{"formula": "In1 La8 Ru2", "sg": "C2/m", "xc": "r2SCAN", "energy of formation [eV/atom]": -0.24}
{"formula": "Fe3 Ge1 Hf2", "sg": "R-3m", "xc": "r2SCAN", "volume [Å³/atom]": 14.6}
{"formula": "Co2 Mn1 Mo1", "sg": "P4/mmm", "xc": "r2SCAN", "field gradient Vzz (Mo) [×10²¹ V/m²]": -2.04, "field gradient's asymmetry (Mo)": 0.00, "quadrupole coupling size (Mo) [MHz]": 1.08, "highest NQR line (Mo) [MHz]": 0.325, "field gradient Vzz (Mn) [×10²¹ V/m²]": 0.40, "field gradient's asymmetry (Mn)": 0.00}
{"formula": "Ag1 Ga1 Se1 Te1", "sg": "Cc", "xc": "r2SCAN+rVV10", "distance to the next valence band [eV]": 0.19}
{"formula": "Br6 Mn1 Rb1 Tl1", "sg": "P-31c", "xc": "r2SCAN+U+rVV10", "net moment [μB/atom]": 0.33}
{"formula": "Mn1 O16 P4 Sb3", "sg": "Pm", "xc": "r2SCAN+U", "magnetisation [T]": 0.16, "spin polarisation at Fermi level [%]": 64}
{"formula": "Cl6 Cr1 Sn1 Tl1", "sg": "P312", "xc": "r2SCAN+U+rVV10 shifted to the HSE06 gap", "refractive index at 589 nm (across c)": 2.11, "refractive index at 589 nm (along c)": 2.04}
{"formula": "Mo6 V1 W1", "sg": "Cmmm", "xc": "r2SCAN", "volume [Å³/atom]": 15.4}
{"formula": "ordered Ta0.75Nb0.25Mn", "sg": "Pmmm", "xc": "r2SCAN", "permittivity at 633 nm (ε1)": 21, "permittivity at 633 nm (ε2)": 37}
{"formula": "C3 Sc2 Si3 V4", "sg": "C2/c", "xc": "r2SCAN", "mean interband ε2 from 800 to 2500 nm": 43}
{"formula": "Ce1 O12 Rb2 U3", "sg": "R-3m", "xc": "r2SCAN", "field gradient Vzz (Rb) [×10²¹ V/m²]": -0.064, "field gradient's asymmetry (Rb)": 0.00, "quadrupole coupling size (Rb) [MHz]": 0.207, "highest NQR line (Rb) [MHz]": 0.104, "field gradient Vzz (Ce) [×10²¹ V/m²]": 6.95, "field gradient's asymmetry (Ce)": 0.00}
{"formula": "In5 Ir2 Mg4", "sg": "P2/m", "xc": "r2SCAN", "elastic constant (C46) [GPa]": 3.8}
{"formula": "Al5 Co6 Sc1", "sg": "Cmmm", "xc": "r2SCAN", "elastic constant (C44) [GPa]": 130, "elastic constant (C55) [GPa]": 132, "elastic constant (C66) [GPa]": 95.2}
{"formula": "elpasolite-type (NH4)2NaAlF6", "xc": "r2SCAN", "electrons per atom (filled shells, F 2p)": 5.7, "band centre from the valence band top (filled shells, F 2p) [eV]": -1.20}
{"formula": "K1 Se1 Tl1", "sg": "P21/m", "xc": "r2SCAN+rVV10", "mean electron mass [m_e]": 0.42}
{"formula": "C1 La8 N3", "sg": "C2/m", "xc": "r2SCAN+rVV10", "mean Bader charge (La) [e]": 0.95, "mean Bader charge (C) [e]": -1.99, "mean Bader charge (N) [e]": -1.82}